First-principles data

r2SCAN+rVV10//rev-vdW-DF2 predicts that P atom adsorbed on the Si-terminated (112) surface of tetragonal MoSi2 (remark: the same calculation in rev-vdW-DF2 missed its lab check; the surface itself rearranges) has a formation energy (against PH3(g) and H2(g)) of -1.16 eV.

optB88-vdW//rev-vdW-DF2 gives CHOH on the Al-terminated (001) surface of θ-phase CuAl2 (remark: the same calculation in rev-vdW-DF2 missed its lab check) a formation energy (against CH4(g), H2O(g) and H2(g)) of 0.80 eV.

r2SCAN meta-GGA predicts that amorphous indium zinc oxide (2:1 In:Zn) with one O replaced by Cl (O site originally coordinated by two Zn (2.07, 2.10 Å) and two In (2.17, 2.32 Å), Fermi level at the CBM, relative to ½Cl2 and ½O2) (remark: a learned potential made the glass; not checked against measurements; one site in one model; in a larger cell the conduction band may take its electrons; includes a lasting rearrangement of the glass) has a formation energy (charge -1) of 3.90 eV.

r2SCAN+rVV10//rev-vdW-DF2 predicts that Al(CH3)Br on Mo(321) (remark: the same calculation in rev-vdW-DF2 missed its lab check; some starts fell apart, so it may be short-lived) has a formation energy (against Al(s), HBr(g), CH4(g) and H2(g)) of -3.18 eV.

r2SCAN meta-GGA predicts that substitutional Si at the C site near the interface between SiO2 and the polar faces of 4H-SiC (0.4 Å into the 4H-SiC from interface 2, the C face, (000-1), of 4H-SiC against SiO2, at a site bonded to 4 Si, Fermi level at the VBM of 4H-SiC, against Si and graphite) (remark: one site in one model; includes a wider rearrangement of the stack; not converged with the cell's size; not checked against measurements) has a formation energy (charge -2) of 10.06 eV.

r2SCAN meta-GGA predicts that F on O's site in amorphous In-Ga-Zn oxide (In:Ga:Zn = 3:1:1) (at an O site originally bonded to Ga at 1.85 Å, Ga at 1.95 Å, In at 2.16 Å, Fermi level at the conduction band minimum, against ½F2 and ½O2) (remark: a learned potential made the glass; not checked against measurements; one site in one model; in a larger cell the conduction band may take its electrons) has a formation energy (charge -1) of 1.07 eV.

r2SCAN meta-GGA predicts that interstitial Cl in amorphous In-Ga-Zn-O with an In:Ga:Zn atomic ratio of 2:1:2 (site with chloride when q = -1, Cl–Zn and Cl–In bond lengths 2.33 and 2.78 Å respectively, n-type limit with EF at the CBM, vs. 1/2 Cl2) (remark: a learned potential made the glass; not checked against measurements; one site in one model) has a formation energy (charge -1) of -1.30 eV.

rev-vdW-DF2 predicts that NiCl adsorbed on the Si-terminated NiSi2(111) surface (remark: this method missed its lab check) has a formation energy (against Ni(s), HCl(g) and H2(g)) of -1.35 eV.

HSE06 (relaxed in HSE06) gives interstitial F in amorphous In-Ga-Zn-O with an In:Ga:Zn atomic ratio of 1:1:2 (fluoride site at q = -1, bond lengths F–Ga 2.05 Å and F–In 2.15 Å, EF at the CBM, referenced to ½F2) (remark: a learned potential made the glass; not checked against measurements; one site in one model) a formation energy (charge -1) of -2.79 eV.

HSE06 hybrid DFT predicts that oxygen interstitial in a-In2O3 (at a site where it rests at charge 0 as a peroxide ion, with O bonded to In at 2.22 Å, In at 2.28 Å, In at 2.34 Å, and O bonded to In at 2.15 Å, In at 2.51 Å, Fermi level at the conduction band minimum, against ½O2) (remark: a learned potential made the glass; not checked against measurements, and a related check on crystals missed; one site in one model) has a formation energy (charge 0) of 0.45 eV and a formation energy (charge -2) of -0.37 eV.

RPBE//rev-vdW-DF2 gives Al(CH3O) adsorbed on the Al-terminated Al3Ta(110) surface (remark: the same calculation in rev-vdW-DF2 missed its lab check) a formation energy (against Al(s), CH4(g), H2O(g) and H2(g)) of 0.81 eV.

HISS predicts that interstitial O in amorphous In-Ga oxide (In:Ga = 1:1) (at a site where it rests at charge 0 as a peroxide ion, with O bonded to Ga at 1.92 Å, Ga at 2.08 Å, In at 2.56 Å, and O bonded to Ga at 2.07 Å, In at 2.12 Å, Fermi level at the conduction band minimum, against ½O2) (remark: a learned potential made the glass; not checked against measurements, and a related check on crystals missed; one site in one model) has a formation energy (charge 0) of 1.13 eV and a formation energy (charge -2) of -1.07 eV.

r2SCAN+rVV10//rev-vdW-DF2 predicts that H adsorbed on the Ni/Si-terminated NiSi(111) surface with 10.4 preadsorbed Si atoms per nm² (slab cell with a surface area of 1.16 nm²) (remark: the same calculation in rev-vdW-DF2 missed its lab check on clean surfaces) has a formation energy (against H2(g)) of -0.88 eV and a change in adsorption energy from the clean surface (positive if weaker) of -0.14 eV.

HSE06 hybrid DFT predicts that oxygen vacancy (V_O) in amorphous InGaZnO4 quenched at 3 K/ps (averaged over 3 sites whose O site has 2 In and 1 Ga neighbours, Fermi energy at the CBM, μ taken from ½O2) (remark: a learned potential made the glass; not checked against measurements) has a formation energy (charge +2) of 2.82 eV.

r2SCAN+rVV10//rev-vdW-DF2 predicts that Ti(NH)F2 on the N/Ti-terminated (100) surface of TiN (remark: the same calculation in rev-vdW-DF2 missed its lab check) has a formation energy (against Ti(s), HF(g), NH3(g) and H2(g)) of -5.28 eV.

r2SCAN meta-GGA gives self-trapped holes (a peroxide at charge +2) in amorphous In-Ga-Zn oxide (In:Ga:Zn = 4:2:3) (on atoms within a few Å of an O site at the top of the valence band, originally bonded to In at 2.10 Å, In at 2.11 Å, In at 2.17 Å, Zn at 2.34 Å, Fermi level at the conduction band minimum, against the perfect film) (remark: a learned potential made the glass; not checked against measurements, and a related check on crystals missed; one site in one model; the holes would rather be in the valence band) a formation energy (charge +2) of 2.71 eV.

DFT (PBEsol) gives an isolated surface vacancy on fcc-Cu(110) (extended 160-site supercell, bulk-truncated surface) (remark: not checked against measurements) a formation energy (against the bulk) of 0.37 eV.

HSE06 hybrid DFT gives amorphous gallium zinc oxide (1:1 Ga:Zn) with one O replaced by Cl (on a threefold O site with Ga (1.84, 1.89 Å) and Zn (1.91 Å) neighbors in the defect-free host, Fermi energy at the conduction band edge, with respect to ½Cl2 and ½O2) (remark: a learned potential made the glass; not checked against measurements; one site in one model) a formation energy (charge +1) of 2.55 eV.

r2SCAN+rVV10//rev-vdW-DF2 gives atomic O adsorbed on Rh(111) precovered with 2.0 CH2CHCH2 per nm² (1.01 nm² cell) (remark: the same calculation in rev-vdW-DF2 missed its lab check on clean surfaces; the slab's lower magnetic state isn't used) a formation energy (against H2O(g) and H2(g)) of 0.11 eV and a change in adsorption energy from the clean surface (positive if weaker) of -0.05 eV.

RPBE//rev-vdW-DF2 gives Mo(N(CH3)2)4(NH3) adsorbed on Mo/N-terminated β-Mo2N(001) (remark: the same calculation in rev-vdW-DF2 missed its lab check; some starts fell apart, so it may be short-lived) a formation energy (against Mo(s), CH4(g), NH3(g) and H2(g)) of 10.87 eV.

r2SCAN+rVV10//rev-vdW-DF2 gives atomic O adsorbed on Si-terminated TaSi2(10-12) (remark: the same calculation in rev-vdW-DF2 missed its lab check; the surface itself rearranges) a formation energy (against H2O(g) and H2(g)) of -1.51 eV.

RPBE//rev-vdW-DF2 predicts that SiH2N(C(CH3)(NCH3))(CH3)(ad) on the ruthenium (10-11) crystal face (remark: the same calculation in rev-vdW-DF2 missed its lab check; some starts fell apart, so it may be short-lived) has a formation energy (against CH4(g), NH3(g), SiH4(g) and H2(g)) of 3.50 eV.

rev-vdW-DF2 predicts that (CH3)3CNH adsorbed on the Si-terminated Mo5Si3(110) surface (remark: this method missed its lab check) has a formation energy (against CH4(g), NH3(g) and H2(g)) of 1.22 eV.

DD-PBE0 gives self-trapped holes (a peroxide at charge +2) in amorphous In-Ga oxide (In:Ga = 3:1) (on atoms within a few Å of an O site at the top of the valence band, originally bonded to Ga at 1.82 Å, In at 2.06 Å, In at 2.10 Å, Fermi level at the conduction band minimum, against the perfect film) (remark: a learned potential made the glass; not checked against measurements, and a related check on crystals missed; one site in one model) a formation energy (charge +2) of 2.59 eV.